Simulation summary

## Ag₂Sn₃Se₈ (110) surface (C2/m, monoclinic), thickness t = 13.0 Å
HSE06 results
remark: doubtful: it includes the strain energy of another functional's geometry
surface energy σ: -0.19 J/m^2

## B2 TiRu (Pm-3m, cubic)
r2SCAN results
density of states within about 0.4 eV of the Fermi energy: 0.249 states/eV per atom

## corundum-type In₂O₃, Sr-for-In substitution, 1 of 16 replaced
PET-OMat-S (machine-learned potential) results
energy of substitution: -1.10 eV

## Pd₂Ni₂SnGe (P-1, triclinic)
r2SCAN results
density of states within about 0.4 eV of the Fermi energy: 0.268 states/eV per atom
energy of mixing ΔE_mix (reference states: PdNiSn and PdNiGe, both in space group P21/m): 35.57 meV/atom

## Ti₃VC₂N₂ (010) surface (Cm, monoclinic), thickness t = 7.4 Å
r2SCAN results
average nearest-neighbor distance: 1.990 Å
separation of the film's two opposite outermost atomic planes: 6.108 Å
minimum nearest-neighbour distance: 1.859 Å

## Sb₄S₃Te₃ (P2/m, monoclinic)
rVV10 results
Hill shear modulus: 18.92 GPa
polycrystalline Young's modulus (Hill): 48.00 GPa
Poisson's ratio (Voigt–Reuss–Hill average): 0.268

## Hg5SSeTe3 (Cm), Bi substituting for Te (site 3 of 3), 1 in 9
rMS-RPBEl results
remark: doubtful
M_tot per cell: 0.420 μ_B
highest spin moment of any atom: 0.063 μ_B

## MgIr₂O₆ (P4₂/mnm, tetragonal), neutral Mg vacancy, 36-site supercell
HSE06 results
density of states within about 0.4 eV of the Fermi energy: 0.285 states/eV per atom